Relaxed structures from a DFT study of the aqueous cleavage of the Si-N bond of Si(NHSiH3)2(OH)-NHSiH3 (a cluster model of silicon nitride) by H2O2 (keeping its O-O bond); 3 further explicit waters

They can include metastable forms and fragments. Learned potentials proposed many of the starting structures.

The reactants' complex (21 H, 3 N, 6 O and 4 Si atoms, singlet), relaxed in B3LYP-D4 in a continuum of water:
34
pbc="F F F"
O 0.793 1.369 1.267
Si 0.041 1.154 -0.175
N 1.198 0.729 -1.399
Si 0.723 0.025 -2.927
N -1.115 -0.112 -0.197
Si -2.835 0.061 -0.207
N -0.757 2.643 -0.459
Si -1.127 3.888 0.686
O 1.161 -0.804 2.836
O 2.412 -1.47 2.582
O 0.459 -3.281 -0.274
O -0.567 -2.71 2.183
O 2.531 -1.465 -0.123
H 0.952 0.574 1.836
H 1.994 1.368 -1.47
H 1.871 0.156 -3.857
H -0.459 0.702 -3.52
H 0.393 -1.409 -2.754
H -0.768 -1.069 -0.123
H -3.42 -1.3 -0.122
H -3.334 0.867 0.937
H -3.326 0.714 -1.449
H -1.02 2.843 -1.424
H 0.064 4.681 1.091
H -2.104 4.81 0.056
H -1.718 3.313 1.92
H 0.475 -1.51 2.627
H 2.498 -1.419 1.591
H 1.231 -2.668 -0.303
H -0.045 -3.089 -1.079
H -1.465 -2.354 2.107
H -0.294 -2.934 1.256
H 2.165 -0.666 -0.58
H 3.392 -1.639 -0.532

The products' complex (21 H, 3 N, 6 O and 4 Si atoms, singlet), relaxed in B3LYP-D4 in a continuum of water:
34
pbc="F F F"
O 0.808 0.477 -1.125
Si -0.207 0.931 0.064
N 0.5 2.074 1.117
Si 0.146 2.452 2.773
N -1.654 1.527 -0.609
Si -2.413 3.056 -0.296
N -0.316 -2.174 -2.42
Si -2.041 -2.428 -2.42
O 0.392 -1.069 1.626
O -0.721 -0.399 0.972
O 1.007 -2.95 -0.141
O 3.074 -0.22 2.054
O 2.979 -1.011 -0.62
H 1.64 -0.042 -0.931
H 1.259 2.62 0.702
H 1.27 2.084 3.674
H -1.06 1.693 3.17
H -0.104 3.906 2.942
H -2.124 0.942 -1.302
H -2.603 3.276 1.16
H -3.734 3.042 -0.968
H -1.623 4.202 -0.817
H 2.477 -1.842 -0.475
H -2.581 -1.804 -1.189
H -2.748 -1.844 -3.592
H -2.287 -3.89 -2.409
H 0.583 -1.83 0.999
H 0.192 -2.58 -3.209
H 0.478 -2.783 -0.979
H 0.921 -3.893 0.062
H 3.198 0.733 2.176
H 2.103 -0.343 2.018
H -0.004 -1.205 -2.3
H 3.194 -0.709 0.292

An intermediate (21 H, 3 N, 6 O and 4 Si atoms, singlet), relaxed in B3LYP-D4 in a continuum of water:
34
pbc="F F F"
O 0.298 1.534 0.051
Si 0.231 -0.037 0.621
N 0.759 -0.445 2.218
Si 2.404 -0.692 2.685
N -0.485 -1.29 -0.385
Si 0.433 -2.666 -0.943
N -1.586 0.488 1.293
Si -1.68 2.057 2.17
O 2.57 0.51 -0.788
O 1.879 -0.481 0.004
O -1.081 0.126 -2.756
O -3.161 1.09 -1.124
O 1.635 0.309 -3.315
H 1.161 1.713 -0.368
H 0.076 -0.539 2.968
H 3.02 -1.949 2.187
H 2.395 -0.785 4.174
H 3.3 0.435 2.323
H -1.454 -1.537 -0.176
H -0.573 -3.678 -1.368
H 1.275 -2.352 -2.119
H 1.279 -3.294 0.102
H -2.2 0.58 0.458
H -1.94 3.116 1.177
H -2.815 1.963 3.118
H -0.429 2.29 2.914
H 2.255 0.342 -1.721
H -0.875 -0.425 -1.952
H -1.483 -0.489 -3.39
H -1.991 -0.273 1.851
H -2.475 0.868 -1.793
H -3.232 2.056 -1.153
H 0.654 0.308 -3.206
H 1.839 1.147 -3.757

An intermediate (21 H, 3 N, 6 O and 4 Si atoms, singlet), relaxed in B3LYP-D4 in a continuum of water:
34
pbc="F F F"
O -0.566 0.591 1.327
Si 0.359 -0.421 0.353
N 1.8 -1.175 0.951
Si 1.896 -2.5 2.058
N 1.383 1.222 -0.129
Si 1.85 2.316 1.225
N -0.16 -0.64 -1.307
Si -0.472 -2.227 -1.953
O -1.878 -1.749 1.258
O -0.499 -1.93 0.868
O -2.128 2.549 0.059
O -0.151 3.082 -1.767
O -2.889 0.412 -1.543
H -1.308 0.117 1.74
H 2.703 -0.802 0.665
H 1.541 -3.825 1.488
H 3.324 -2.582 2.476
H 1.084 -2.294 3.284
H 2.214 0.941 -0.663
H 3.056 3.06 0.795
H 2.154 1.514 2.424
H 0.73 3.248 1.451
H -3.471 -0.219 -1.092
H -0.531 -2.085 -3.431
H -1.784 -2.753 -1.494
H 0.575 -3.228 -1.627
H -2.37 -2.035 0.465
H 0.83 1.795 -0.8
H -2.586 1.88 -0.501
H -1.544 1.984 0.611
H -0.452 2.715 -2.612
H -0.922 2.977 -1.154
H 0.193 0.017 -2.003
H -1.981 0.047 -1.421

A reactant or product on its own (10 H, 2 N, 3 O and 3 Si atoms, singlet), relaxed in B3LYP-D4 in a continuum of water:
18
pbc="F F F"
O -2.047 1.218 -1.712
O -1.377 -0.05 -1.457
Si -0.953 -0.132 0.176
O -2.287 0.038 1.114
N -0.331 -1.699 0.37
Si 1.31 -2.132 0.746
N 0.219 1.06 0.5
Si 1.391 1.797 -0.548
H -2.945 0.921 -1.946
H -2.804 0.855 1.041
H -0.984 -2.479 0.276
H 1.419 -3.605 0.617
H 1.695 -1.739 2.126
H 2.261 -1.479 -0.187
H 0.218 1.409 1.461
H 1.454 1.004 -1.797
H 1.036 3.201 -0.884
H 2.724 1.812 0.105
